Ta-W-Mo compound TaW2Mo2 [#166] by EAM (force field) → softest optical mode frequency at q = 0 (negative if unstable) 134.0 1/cm
Ca2Pt2In [C2/c], (010) surface, 8.5 Å film by HSE06 → theoretical band-gap energy 0.00 eV
HfZrNb2N4 [P3m1], neutral Hf vacancy, 32-atom cell by BEEF-vdW → DOS within ~0.4 eV of EF 0.325 states/eV per atom
MgPdF4 [Cmmm], (010) surface, 10.0 Å film by HSE06 → E_vac − EF 6.22 eV
Hf2S3 (hafnium sulfide) [#12] by SG4 → DOS within ~0.2 eV of EF 0.405 states/eV per atom
(100)-oriented ordered Cd0.2Zn0.8Te surface [#82], d_slab = 19.4 Å by HSE06 → mean distance to the closest neighbouring atom 2.621 angstrom, film thickness (nucleus to nucleus) 19.52 angstrom, minimum atomic pair distance r_min 2.463 angstrom
LaRhSn3 [I4mm], neutral La vacancy, 25-atom cell by PBEsol → DOS within ~0.4 eV of EF 0.399 states/eV per atom
Ru-Pt compound Ru2Pt3 [#166] by MACE-MPA-0 (machine-learned potential) → incompressibility 279 GPa
Mn2Co4PdPtNi8 [#121] by r2SCAN (remark: doubtful: it includes the strain energy of another functional's geometry) → enthalpy of mixing ΔH_mix from the P-4m2 end members MnCo2PdNi4 and MnCo2PtNi4 -2.250 meV per atom
Au2Cu3 [R-3m], (0001) surface, 7.1 Å film by PBEsol (remark: doubtful) → DOS within ~0.2 eV of EF 0.230 states/eV per atom
Ni-Au-Cu-Sn compound Ni2Au3CuSn6 [#164], neutral Sn vacancy (VSn) (site 1 of 3), pure-element reservoirs, 36-atom supercell by PET-OMat-S (machine-learned potential) → ΔEf 1.18 eV
Mg-Cd-Ta-Pd compound MgCdTaPd9 [#139] by optPBE-vdW (remark: doubtful: it includes the strain energy of another functional's geometry) → enthalpy of mixing ΔH_mix from the P4/mmm end members Mg2TaPd9 and Cd2TaPd9 3.204 meV per atom
(311)-oriented fluorite-type AuIn2 surface, d_slab = 7.9 Å by r2SCAN → mean distance to the closest neighbouring atom 2.765 angstrom, film thickness (nucleus to nucleus) 6.717 angstrom, minimum atomic pair distance r_min 2.723 angstrom
ordered PtSe1.5Te0.5 [#6], atomically thin sheet, 3-layer by r2SCAN+D3(BJ)+SOC (remark: doubtful) → E_vac − EF 4.32 eV
Cd6S5Se [#8] by r2SCAN → unit-cell parameter a 7.257 angstrom, b-axis length 4.193 angstrom, lattice constant c 20.66 angstrom, density 4.861 g/cm3, mean distance to the closest neighbouring atom 2.556 angstrom, average distance from Cd to its 4 nearest neighbors 2.567 angstrom
K2SrSnBr6 [R3], neutral K interstitial, 30-atom cell, from the pure elements by r2SCAN+D3(BJ) (remark: doubtful: it includes the strain energy of another functional's geometry) → ΔEf -0.52 eV
Ti2WNi [Cmmm] by EAM (force field) → incompressibility 163 GPa
In3GaP2As2 [R3m], Sb substituting for As (site 3 of 4), 1 in 12 by r2SCAN+SOC (remark: doubtful: it includes the strain energy of another functional's geometry) → substitutional energy 0.75 eV
La-Rh-Sn compound LaRhSn5 [#123] by SOGGA → DOS within ~0.4 eV of EF 0.502 states/eV per atom
Zr4N5 [C2/m], neutral N vacancy (6-fold site), 27-atom cell by HISS → DOS within ~0.4 eV of EF 0.210 states/eV per atom
ordered Zn0.25Hg0.75Se [#8] by HSE06 → theoretical band-gap energy 0.34 eV
Sr2CaMg3, (110) film, about 9 Å thick (on the ordered crystal's own axes) by EV93 → DOS within ~0.2 eV of EF 1.014 states/eV per atom
B11 TiAg [P4/nmm], Ni substituting for Ag, 12.5% Ni by r2SCAN → DOS within ~0.4 eV of EF 0.549 states/eV per atom
Ag4SnSb (silver tin antimonide) [#123], (110) slab, d_slab = 7.8 Å by r2SCAN → mean distance to the closest neighbouring atom 2.832 angstrom, film thickness (nucleus to nucleus) 5.446 angstrom, minimum atomic pair distance r_min 2.794 angstrom